orthorhombic YSc₂Rh₃Ni₃In₃ [#44]
functional: SevenNet-l3i5 (machine-learned potential)
remark: doubtful
mixing energy relative to ScRhNiIn and YRhNiIn in the F4̄3m structure: -4.673 meV per atom